Simulation summary

Q: What does r2SCAN meta-GGA give for barium hexahydroxocuprate(II) (Ba2Cu(OH)6) (P2_1/c, monoclinic)?
A: The rms displacement at 298 K (O, a) is 0.127 Å, the rms displacement at 298 K (O, b) is 0.115 Å, the rms displacement at 298 K (O, c) is 0.111 Å, the rms displacement at 298 K (H, a) is 0.172 Å, the rms displacement at 298 K (H, b) is 0.162 Å and the rms displacement at 298 K (H, c) is 0.155 Å.